DFT results

With hybrid DFT (HSE06), we obtain for La3BiO6 (space group I213) a calculated energy band gap of 3.80 eV.

With DFT (r2SCAN), we obtain for Cd5RhTb6 (100) (space group Immm, #71) an E_surf of 1.03 J m⁻².